First-principles data

r²SCAN+rVV10, without spin-orbit coupling, at 300 K predicts that CdAu<sub>2</sub>SnTe<sub>2</sub>Se<sub>2</sub> (space group C2, No. 5) has a density-of-states mass of the electrons of 1.06 mₑ and a density-of-states mass of the holes of 1.39 mₑ.

r²SCAN+rVV10 gives ordered Mg<sub>0.5</sub>Hg<sub>0.5</sub>F<sub>2</sub> (space group P2<sub>1</sub>/c, No. 14) a formation energy of -2.74 eV per atom.

r2SCAN predicts that Ho<sub>2</sub>Pd<sub>2</sub>In(100) (space group P4/mbm, No. 127) has a surface energy of 1.35 J/m².

r2SCAN gives CaAl<sub>2</sub>Si<sub>2</sub>(0001) (space group P-3m1, No. 164) a work function of 4.36 eV.

r2SCAN gives La5Pt4 (space group C2/m) a shear modulus of 22 GPa and a Young's modulus of 56 GPa.

r2SCAN predicts that face-centered cubic Li (treated as non-magnetic) has a formation energy of 0.00 eV per atom.

B3LYP predicts that Ba7MnW8O32 (space group P1) has a volume of 17.2 Å³ per atom.

RPBE gives ScTi<sub>2</sub>N<sub>2</sub>(01-15) (space group R-3m, No. 166) (remark: on (01−15), next to Ti) a barrier to splitting adsorbed N2 in RPBE of 0.51 eV, a transition-state energy for splitting N2 in RPBE of -1.726 eV and an energy of N2's fragments side by side in RPBE of -4.50 eV.